Simulation summary

When 2-atom Rh cluster on the clean buckled-dimer Si(100)-p(2×2) surface (lowest-energy configuration found, surface reaction allowed) is calculated with r²SCAN+rVV10 (remark: an atom lies within the surface; the lowest form lies wholly beneath the top layer; it reacts with the surface, and a lower structure may well be missing), the Σq_Bader over the cluster atoms is -1.55 e.